Computed values

amorphous Si–Al–O–N (27.2 at.% Si, 10 at.% Al, 49.6 at.% O and 13.2 at.% N)
functional: r²SCAN+rVV10
remark: a learned potential made the glass
mean Born charge (Al): 2.70 e
mean Born charge (N): -2.07 e
mean Born charge (O): -1.75 e
mean Born charge (Si): 3.20 e

amorphous Sn–In–Mg–O (18.4 at.% Sn, 12.8 at.% In, 6.4 at.% Mg and 62.4 at.% O)
functional: r²SCAN+rVV10
remark: a learned potential made the glass
mean Born charge (In): 3.29 e
mean Born charge (Mg): 2.13 e
mean Born charge (O): -2.06 e
mean Born charge (Sn): 3.96 e

amorphous La–Al–Hf–Zr–O–N (18.2 at.% La, 9.3 at.% Al, 7.6 at.% Hf, 7.2 at.% Zr, 31.1 at.% O and 26.5 at.% N)
functional: r²SCAN+rVV10
remark: a learned potential made the glass
mean Born charge (Al): 2.62 e
mean Born charge (Hf): 4.26 e
mean Born charge (La): 4.12 e
mean Born charge (N): -3.08 e
mean Born charge (O): -2.61 e
mean Born charge (Zr): 4.49 e

amorphous Hf54Ti46 oxide
functional: r²SCAN+rVV10
remark: a learned potential made the glass
mean Born charge (Hf): 5.27 e
mean Born charge (O): -2.55 e
mean Born charge (Ti): 4.90 e

amorphous Zn–In–O (29.9 at.% Zn, 16.1 at.% In and 54 at.% O)
functional: r²SCAN+rVV10
remark: a learned potential made the glass
mean Born charge (In): 3.19 e
mean Born charge (O): -2.12 e
mean Born charge (Zn): 2.11 e

amorphous Zn–In–O (33.1 at.% Zn, 13.5 at.% In and 53.4 at.% O)
functional: r²SCAN+rVV10
remark: a learned potential made the glass
mean Born charge (In): 3.17 e
mean Born charge (O): -2.12 e
mean Born charge (Zn): 2.11 e

amorphous In–Zn–W–Ga–O (18 at.% In, 10.4 at.% Zn, 6.1 at.% W, 3.8 at.% Ga and 61.6 at.% O)
functional: r²SCAN+rVV10
remark: a learned potential made the glass
mean Born charge (Ga): 3.02 e
mean Born charge (In): 3.35 e
mean Born charge (O): -2.12 e
mean Born charge (W): 5.73 e
mean Born charge (Zn): 2.21 e

amorphous GeSbS (atomic ratio Ge:Sb:S = 25:18:57)
functional: r²SCAN+rVV10
remark: a learned potential made the glass
mean Born charge (Ge): 2.43 e
mean Born charge (S): -1.78 e
mean Born charge (Sb): 2.25 e

amorphous SiC₁.₃₈₁ (mass density 2.608 g cm⁻³)
functional: r²SCAN+rVV10
remark: a learned potential made the glass
mean Born charge (C): -1.93 e
mean Born charge (Si): 2.66 e

amorphous Si–Al–Ti–B–O (14.3 at.% Si, 11.1 at.% Al, 6.8 at.% Ti, 3.6 at.% B and 64.2 at.% O)
functional: r²SCAN+rVV10
remark: a learned potential made the glass
mean Born charge (Al): 2.88 e
mean Born charge (B): 2.35 e
mean Born charge (O): -1.83 e
mean Born charge (Si): 3.39 e
mean Born charge (Ti): 4.09 e

amorphous Si–La–O–N (24.4 at.% Si, 14.4 at.% La, 42.8 at.% O and 18.4 at.% N)
functional: r²SCAN+rVV10
remark: a learned potential made the glass
mean Born charge (La): 4.04 e
mean Born charge (N): -2.43 e
mean Born charge (O): -2.11 e
mean Born charge (Si): 3.17 e

amorphous Si–Zn–O (26.5 at.% Si, 10.3 at.% Zn and 63.2 at.% O)
functional: r²SCAN+rVV10
remark: a learned potential made the glass
mean Born charge (O): -1.66 e
mean Born charge (Si): 3.20 e
mean Born charge (Zn): 1.97 e

amorphous Al–Ti–Si–O (25.6 at.% Al, 7.5 at.% Ti, 4.5 at.% Si and 62.4 at.% O)
functional: r²SCAN+rVV10
remark: a learned potential made the glass
mean Born charge (Al): 2.91 e
mean Born charge (O): -1.97 e
mean Born charge (Si): 3.39 e
mean Born charge (Ti): 4.31 e

amorphous Si–Al–Y–B–O–N (22.1 at.% Si, 10.6 at.% Al, 5.7 at.% Y, 2.5 at.% B, 32.5 at.% O and 26.6 at.% N)
functional: r²SCAN+rVV10
remark: a learned potential made the glass
mean Born charge (Al): 2.77 e
mean Born charge (B): 2.09 e
mean Born charge (N): -2.31 e
mean Born charge (O): -1.97 e
mean Born charge (Si): 3.16 e
mean Born charge (Y): 3.67 e

amorphous Si74Mg18B8 oxynitride with 15% N
functional: r²SCAN+rVV10
remark: a learned potential made the glass; the cells have voids
mean Born charge (B): 2.00 e
mean Born charge (Mg): 2.04 e
mean Born charge (N): -1.98 e
mean Born charge (O): -1.72 e
mean Born charge (Si): 3.23 e

amorphous Nb53Ta47 oxide
functional: r²SCAN+rVV10
remark: a learned potential made the glass; the cells have voids
mean Born charge (Nb): 6.20 e
mean Born charge (O): -2.48 e
mean Born charge (Ta): 6.22 e

amorphous Hf–Y–Mg–O (28 at.% Hf, 3.9 at.% Y, 3.2 at.% Mg and 65 at.% O)
functional: r²SCAN+rVV10
remark: a learned potential made the glass
mean Born charge (Hf): 4.90 e
mean Born charge (Mg): 2.17 e
mean Born charge (O): -2.45 e
mean Born charge (Y): 3.88 e

amorphous Ga–Sn–O (33.9 at.% Ga, 5.1 at.% Sn and 61 at.% O)
functional: r²SCAN+rVV10
remark: a learned potential made the glass
mean Born charge (Ga): 2.99 e
mean Born charge (O): -1.99 e
mean Born charge (Sn): 4.02 e

amorphous GeSeS (atomic ratio Ge:Se:S = 13:56:31)
functional: r²SCAN+rVV10
remark: a learned potential made the glass
mean Born charge (Ge): 2.43 e
mean Born charge (S): -0.66 e
mean Born charge (Se): -0.19 e

amorphous Al–Si–Sr–O (18 at.% Al, 11.2 at.% Si, 10.8 at.% Sr and 60.1 at.% O)
functional: r²SCAN+rVV10
remark: a learned potential made the glass
mean Born charge (Al): 2.60 e
mean Born charge (O): -1.77 e
mean Born charge (Si): 3.03 e
mean Born charge (Sr): 2.43 e

amorphous Si–B–La–O (22.7 at.% Si, 9.2 at.% B, 3.5 at.% La and 64.5 at.% O)
functional: r²SCAN+rVV10
remark: a learned potential made the glass
mean Born charge (B): 2.26 e
mean Born charge (La): 3.78 e
mean Born charge (O): -1.66 e
mean Born charge (Si): 3.25 e

amorphous Si–Al–O–N (32.1 at.% Si, 7.5 at.% Al, 30.2 at.% O and 30.2 at.% N)
functional: r²SCAN+rVV10
remark: a learned potential made the glass
mean Born charge (Al): 2.75 e
mean Born charge (N): -2.23 e
mean Born charge (O): -1.88 e
mean Born charge (Si): 3.23 e

amorphous Si–Ti–O (29.3 at.% Si, 4 at.% Ti and 66.7 at.% O)
functional: r²SCAN+rVV10
remark: a learned potential made the glass; the cells have voids
mean Born charge (O): -1.70 e
mean Born charge (Si): 3.34 e
mean Born charge (Ti): 3.70 e

amorphous Si42Al23Ba23Sr12 oxynitride with 44% N
functional: r²SCAN+rVV10
remark: a learned potential made the glass
mean Born charge (Al): 2.53 e
mean Born charge (Ba): 2.66 e
mean Born charge (N): -2.34 e
mean Born charge (O): -2.04 e
mean Born charge (Si): 2.94 e
mean Born charge (Sr): 2.46 e

amorphous Zr–Sr–O (28.8 at.% Zr, 6.8 at.% Sr and 64.4 at.% O)
functional: r²SCAN+rVV10
remark: a learned potential made the glass
mean Born charge (O): -2.50 e
mean Born charge (Sr): 2.63 e
mean Born charge (Zr): 4.97 e

amorphous Si–Ca–B–Al–O–N (16.4 at.% Si, 10 at.% Ca, 7.6 at.% B, 6 at.% Al, 54.1 at.% O and 6 at.% N)
functional: r²SCAN+rVV10
remark: a learned potential made the glass
mean Born charge (Al): 2.69 e
mean Born charge (B): 1.96 e
mean Born charge (Ca): 2.36 e
mean Born charge (N): -1.97 e
mean Born charge (O): -1.73 e
mean Born charge (Si): 3.10 e

amorphous Na–O–K–Ba–Al–P (4.7 at.% Na, 63.9 at.% O, 5.3 at.% K, 3.1 at.% Ba, 1.7 at.% Al and 21.3 at.% P)
functional: r²SCAN+rVV10
remark: a learned potential made the glass
mean Born charge (Al): 2.93 e
mean Born charge (Ba): 2.65 e
mean Born charge (K): 1.22 e
mean Born charge (Na): 1.13 e
mean Born charge (O): -1.50 e
mean Born charge (P): 3.33 e

amorphous Si71La18B11 oxynitride with 27% N
functional: r²SCAN+rVV10
remark: a learned potential made the glass
mean Born charge (B): 2.10 e
mean Born charge (La): 3.96 e
mean Born charge (N): -2.21 e
mean Born charge (O): -1.90 e
mean Born charge (Si): 3.23 e

amorphous Zn–In–W–O (25.5 at.% Zn, 12.8 at.% In, 4.3 at.% W and 57.4 at.% O)
functional: r²SCAN+rVV10
remark: a learned potential made the glass
mean Born charge (In): 3.27 e
mean Born charge (O): -2.11 e
mean Born charge (W): 5.84 e
mean Born charge (Zn): 2.16 e

amorphous GeSiAsSe (atomic ratio Ge:Si:As:Se = 16:7:9:68)
functional: r²SCAN+rVV10
remark: a learned potential made the glass
mean Born charge (As): 1.44 e
mean Born charge (Ge): 2.34 e
mean Born charge (Se): -0.98 e
mean Born charge (Si): 2.34 e

amorphous Sn–In–Zn–O (16.1 at.% Sn, 14.2 at.% In, 8.1 at.% Zn and 61.6 at.% O)
functional: r²SCAN+rVV10
remark: a learned potential made the glass
mean Born charge (In): 3.32 e
mean Born charge (O): -2.10 e
mean Born charge (Sn): 4.01 e
mean Born charge (Zn): 2.19 e

amorphous AgGeSbSe (atomic ratio Ag:Ge:Sb:Se = 15:15:20:50)
functional: r²SCAN+rVV10
remark: a learned potential made the glass
mean Born charge (Ag): 1.13 e
mean Born charge (Ge): 2.32 e
mean Born charge (Sb): 2.72 e
mean Born charge (Se): -2.12 e